crystal & space group & case & method & result \\
\hline
In2Ga2S2TeSe & P31m & neutral S-on-In antisite (next to 1 In, 1 Se and 2 Te), 24-atom cell & PBE+D3(BJ) & mean outward NN displacement Δr around the defect -0.082 Å; largest displacement magnitude among host-lattice atoms 1.071 Å \\
B1 strontium selenide & - & neutral interstitial selenium (Se(i)), supercell of 32 atoms, under selenium-rich conditions & DFT-PBE & formation energy E_f 1.91 eV \\